Computed values

With r2SCAN+rVV10, we obtain for a bilayer of α-In2Se3-type Ga2S3 (fourfold side down) on α-In2Se3-type Ga2S3 (fourfold side up) in AcBbA BcCaB stacking (sites lettered from the bottom, anions in capitals) (remark: not checked against measurements) a VBM energy at 0.31 of the Γ→M path referenced to the vacuum level above of -7.159 eV, a fraction of the VBM probability density in layer 1 from the bottom of 7 %, a fraction of the VBM probability density in layer 2 from the bottom of 93 %, an EC − E_vac (vacuum above, CBM at k = Γ + 0.96(M − Γ)) of -5.075 eV, a share of the CBM partial charge density in layer 1 from the bottom of 59 % and a share of the CBM partial charge density in layer 2 from the bottom of 41 %.

With optB86b-vdW, we obtain for a parallel bilayer of WSe2 in AbA BcB stacking (under a vertical pressure of 8 GPa, sites lettered from the bottom, anions in capitals) (remark: not checked against measurements) a valence band edge referenced to the upper vacuum level of -4.817 eV and a CB edge position vs. top vacuum level of -3.878 eV.

With rev-vdW-DF2, we obtain for a van der Waals heterostructure of monolayer HfSe2 on polar monolayer Ga2Se3 (α-In2Se3 structure) (1×1 on 1×1 cells, the polar layer strained to fit, the polar layer's dipole towards HfSe2, which lies on its fourfold side) (remark: not checked against measurements; rough, as the gap is nearly or fully closed) a valence band edge referenced to the upper vacuum level of -5.199 eV and a CB edge position vs. top vacuum level of -5.202 eV.

With PBEsol with spin-orbit coupling, we obtain for an SnS-type monolayer of GeSe (at +1% biaxial strain, relaxed from a polar start) (remark: not checked against measurements) a valence band maximum relative to the vacuum above (at 0.80 of the way from Γ to X) of -4.479 eV and a conduction band minimum relative to the vacuum above (at 0.80 of the way from Γ to X) of -3.510 eV.

With HSE06 on r2SCAN+rVV10 geometries, we obtain for a 5-layer stack of GaS in AbbA BccB AbbA BccB AbbA stacking (sites lettered from the bottom, anions in capitals) (remark: not checked against measurements) a Γ-point valence band edge referenced to the upper vacuum level of -6.220 eV, a fraction of the VBM probability density in layer 1 from the bottom of 8 %, a fraction of the VBM probability density in layer 2 from the bottom of 25 %, a fraction of the VBM probability density in layer 3 from the bottom of 34 %, a fraction of the VBM probability density in layer 4 from the bottom of 25 % and a fraction of the VBM probability density in layer 5 from the bottom of 8 %.

With HSE06 on r2SCAN+rVV10 geometries, we obtain for a 3-layer stack of MoSi2N4 in AbBcBbA BcCaCcB CaAbAaC stacking (sites lettered from the bottom, anions in capitals) (remark: not checked against measurements) a Γ-point valence band edge referenced to the upper vacuum level of -5.610 eV, a fraction of the VBM probability density in layer 1 from the bottom of 89 %, a fraction of the VBM probability density in layer 2 from the bottom of 10 %, a fraction of the VBM probability density in layer 3 from the bottom of 0.00 %, a K-point conduction-band minimum (CBM) measured from the upper-surface vacuum level of -3.492 eV and a share of the CBM partial charge density in layer 1 from the bottom of 0.00 %.

Calculations on a 6-layer stack of InSe in AbbA BccB CaaC AbbA BccB CaaC stacking (sites lettered from the bottom, anions in capitals) with HSE06 on r2SCAN+rVV10 geometries (remark: not checked against measurements) yield a Γ-point valence band edge referenced to the upper vacuum level of -5.845 eV, a fraction of the VBM probability density in layer 1 from the bottom of 7 %, a fraction of the VBM probability density in layer 2 from the bottom of 18 %, a fraction of the VBM probability density in layer 3 from the bottom of 26 %, a fraction of the VBM probability density in layer 4 from the bottom of 26 % and a fraction of the VBM probability density in layer 5 from the bottom of 17 %.

With rev-vdW-DF2, we obtain for a parallel bilayer of CdI2-type PbCl2 on InSe in AbbA BcA stacking (sites lettered from the bottom, anions in capitals, strained to a common lattice) (remark: not checked against measurements) a valence band edge referenced to the upper vacuum level of -5.982 eV and a CB edge position vs. top vacuum level of -4.751 eV.

Calculations on few-layer WS2 (N = 3) in the AbA CaC AbA configuration (sites lettered from the bottom, anions in capitals) with HSE06 on r2SCAN+rVV10 geometries (remark: not checked against measurements) yield a Γ-point valence band edge referenced to the upper vacuum level of -5.632 eV, a fraction of the VBM probability density in layer 1 from the bottom of 22 %, a fraction of the VBM probability density in layer 2 from the bottom of 55 %, a fraction of the VBM probability density in layer 3 from the bottom of 22 %, a K-point conduction-band minimum (CBM) measured from the upper-surface vacuum level of -3.855 eV and a share of the CBM partial charge density in layer 1 from the bottom of 0.00 %.

Calculations on an AbA-BcB-AbA-stacked MoSe2/WSe2/MoSe2 heterotrilayer (sites lettered from the bottom, anions in capitals, strained to a common lattice) with DFT-LDA (remark: not checked against measurements) yield a valence band edge referenced to the upper vacuum level of -5.132 eV and a CB edge position vs. top vacuum level of -4.167 eV.

Calculations on an antiparallel bilayer of ZrS2 on H-MoTe2 in AbA CbA stacking (sites lettered from the bottom, anions in capitals, strained to a common lattice) with rev-vdW-DF2 (remark: not checked against measurements; rough, as the gap is nearly or fully closed) yield a valence band edge referenced to the upper vacuum level of -5.626 eV and a CB edge position vs. top vacuum level of -5.613 eV.

With r2SCAN+rVV10, we obtain for a bilayer of PtSSe (S-Pt-Se from the bottom) on H-MoTe2 in AbA BcA stacking (sites lettered from the bottom, anions in capitals, strained to a common lattice) (remark: not checked against measurements) a VB edge position at K relative to E_vac on the upper side of -4.844 eV, a fraction of the VBM probability density in layer 1 from the bottom of 100 %, a fraction of the VBM probability density in layer 2 from the bottom of 0.00 %, a CB edge position (0.77 of the way from the zone centre to K) vs. top vacuum level of -4.173 eV, a share of the CBM partial charge density in layer 1 from the bottom of 9 % and a share of the CBM partial charge density in layer 2 from the bottom of 91 %.

With rev-vdW-DF2, we obtain for rhombohedral-stacked bilayer BN (Ab Bc from bottom to top) (under a vertical pressure of 1 GPa, sites lettered from the bottom, anions in capitals) (remark: not checked against measurements) a valence band edge referenced to the upper vacuum level of -5.883 eV and a CB edge position vs. top vacuum level of -1.462 eV.

With rev-vdW-DF2, we obtain for a 5-layer stack of GaSe in AbbA BccB AbbA BccB AbbA stacking (sites lettered from the bottom, anions in capitals) (remark: not checked against measurements) a valence band edge referenced to the upper vacuum level of -5.366 eV and a CB edge position vs. top vacuum level of -4.417 eV.

With rev-vdW-DF2 with spin-orbit coupling, we obtain for a 5-layer stack of MoS2 in AbA CaC AcA CaC AcA stacking (sites lettered from the bottom, anions in capitals) (remark: not checked against measurements) a Γ-point valence band edge referenced to the upper vacuum level of -5.540 eV, a fraction of the VBM probability density in layer 1 from the bottom of 11 %, a fraction of the VBM probability density in layer 2 from the bottom of 32 %, a fraction of the VBM probability density in layer 3 from the bottom of 34 %, a fraction of the VBM probability density in layer 4 from the bottom of 19 % and a fraction of the VBM probability density in layer 5 from the bottom of 4 %.

Calculations on an antiparallel bilayer of GaSe-type AlS on H-MoTe2 in AbA BaaB stacking (sites lettered from the bottom, anions in capitals, strained to a common lattice) with HSE06 on r2SCAN+rVV10 geometries (remark: not checked against measurements) yield a VB edge position at K relative to E_vac on the upper side of -5.182 eV, a fraction of the VBM probability density in layer 1 from the bottom of 100 %, a fraction of the VBM probability density in layer 2 from the bottom of 0.00 %, an EC(M) − E_vac,top of -3.945 eV, a share of the CBM partial charge density in layer 1 from the bottom of 3 % and a share of the CBM partial charge density in layer 2 from the bottom of 97 %.

Calculations on a bilayer of MoSSe (S-Mo-Se from the bottom) on MoSSe (Se-Mo-S from the bottom) in AbA BaB stacking (sites lettered from the bottom, anions in capitals) with optB86b-vdW (remark: not checked against measurements) yield a valence band edge referenced to the upper vacuum level of -4.860 eV and a CB edge position vs. top vacuum level of -3.878 eV.

Calculations on few-layer MoSe2 (N = 3) in the AbA BaB AbA configuration (sites lettered from the bottom, anions in capitals) with DFT-LDA (remark: not checked against measurements) yield a valence band edge referenced to the upper vacuum level of -5.239 eV and a CB edge position vs. top vacuum level of -4.326 eV.

With r2SCAN+rVV10, we obtain for 1L CuInP2S6 (CuInP2S6 structure type) (at -1% biaxial strain, relaxed from a polar start, dipole pointing up) (remark: not checked against measurements) a Γ-point valence band edge referenced to the upper vacuum level of -5.935 eV and a conduction band edge at Γ with respect to the vacuum level above the slab of -3.772 eV.

Calculations on a 6-layer stack of H-MoTe2 in AbA BcB AbA BcB AbA BcB stacking (sites lettered from the bottom, anions in capitals) with r2SCAN+rVV10 (remark: not checked against measurements) yield a Γ-point valence band edge referenced to the upper vacuum level of -5.005 eV, a fraction of the VBM probability density in layer 1 from the bottom of 3 %, a fraction of the VBM probability density in layer 2 from the bottom of 18 %, a fraction of the VBM probability density in layer 3 from the bottom of 29 %, a fraction of the VBM probability density in layer 4 from the bottom of 32 % and a fraction of the VBM probability density in layer 5 from the bottom of 15 %.

Calculations on bilayer HfSe2 (antiparallel, AbC AcB stacking) (under a vertical pressure of 1 GPa, sites lettered from the bottom, anions in capitals) with DFT-LDA (remark: not checked against measurements) yield a valence band edge referenced to the upper vacuum level of -5.447 eV and a CB edge position vs. top vacuum level of -5.273 eV.

With optB86b-vdW, we obtain for an AbA-CbC-stacked bilayer of Janus WSSe (Se-W-S, bottom to top) on MoSe2 (sites lettered from the bottom, anions in capitals, strained to a common lattice) (remark: not checked against measurements) a valence band edge referenced to the upper vacuum level of -5.885 eV and a CB edge position vs. top vacuum level of -4.658 eV.

Calculations on the SnS-type phase of monolayer SnS (at +2% biaxial strain, relaxed from a polar start) with r2SCAN+rVV10 (remark: not checked against measurements) yield a Γ-point valence band edge referenced to the upper vacuum level of -5.048 eV and a CB edge position (0.80 of the way from the zone centre to Y) vs. top vacuum level of -3.050 eV.

With rev-vdW-DF2 with spin-orbit coupling, we obtain for bilayer SnSe2 (antiparallel, AbC AcB stacking) (under a vertical pressure of 2 GPa, sites lettered from the bottom, anions in capitals) (remark: not checked against measurements) an energy of the top of the valence band measured from the vacuum level on the upper side, at 0.39 of the distance from Γ to K of -5.989 eV, a fraction of the VBM probability density in layer 1 from the bottom of 51 %, a fraction of the VBM probability density in layer 2 from the bottom of 49 %, an EC(M) − E_vac,top of -5.490 eV, a share of the CBM partial charge density in layer 1 from the bottom of 32 % and a share of the CBM partial charge density in layer 2 from the bottom of 68 %.